Calculated properties

Formula; Symmetry; Case; Functional; Density of states within about 0.4 eV of the Fermi level [states/eV per atom]
YPd2Al3; P6/mmm; Ni substituting for Al, 1 in 18; HSE06; 0.371